DFT (PBE) predicts that orthorhombic LiInOTe [Pmm2, no. 25] (-2.25% biaxial strain in the (001) plane) has a lowest zone-centre optic mode frequency (negative when imaginary) of 58.23 cm^-1.